Calculated properties

crystal & symmetry & case & functional & remark & result \\
\hline
Pd3Pt & Pm-3m & on the lattice of Fe3Pt & DFT (PBE) & - & mean distance to the nearest neighbour 2.641 Å; mean distance from the Pd site to its 12 nearest neighbours 2.641 Å \\
Y2Ge2O5 & P-3m1, #164 & - & rev-vdW-DF2 & without LO-TO splitting & highest zone-center phonon 469 cm-1 \\